Calculated properties

formula, space group, theory, result
La2O, P4/mmm, r²SCAN, ε′(633 nm) -13; imaginary permittivity ε″ at 633 nm 12
monoclinic MnGe2O6, C2/c, r2SCAN+U, electron effective mass m_n* (density of states) 5.0 m_0; electron effective density of states (Nc) at 300 K 2.8e+20 cm^-3; energy separation to the next conduction band of the same spin 0.01 eV; effective hole mass 6.1 m_0; hole DOS effective mass 6.7 m_0; N_v at 300 K 4.3e+20 cm^-3
tetragonal Mg3Ga, I4/mmm, r²SCAN, average net Bader charge per Mg atom 1.10 e; average net Bader charge per Ga atom -3.30 e
ScPdSn2, I4/mmm, r²SCAN, interband imaginary permittivity ε″ at 3 eV 15; interband imaginary permittivity ε″ at 5 eV 7.1
hexagonal SrTiSi3O9, P-6c2, r²SCAN, K_0 122 GPa
Pd3Cu, I4/mmm, r²SCAN, interband imaginary permittivity ε″ at 0.5 eV 101; interband imaginary permittivity ε″ at 0.75 eV 87; interband imaginary permittivity ε″ at 1 eV 56; interband imaginary permittivity ε″ at 1.25 eV 38; interband imaginary permittivity ε″ at 1.5 eV 29; interband imaginary permittivity ε″ at 2 eV 18
Fe3Rh4Sn, P4/mmm, r²SCAN, D(E_F) 0.35 per eV per atom
orthorhombic Mg6Rh5In, Immm, r²SCAN, mean Mg Bader volume 5.3 Å³; mean Rh Bader volume 26.2 Å³; mean In Bader volume 23.6 Å³
NaCaYCdF8, I-4m2, HSE, theoretical E_g 7.49 eV
monoclinic Ba3Pu2O7, C2/m, r2SCAN+U, energy above the hull (EAH) 25 meV per atom; mass density 7.73 g/cm³
monoclinic SrCa3Au2, C2/m, r²SCAN, average net Bader charge per Sr atom 1.31 e; average net Bader charge per Ca atom 1.06 e; average net Bader charge per Au atom -2.25 e
PdCuAu, I4mm, r²SCAN, K_0 168 GPa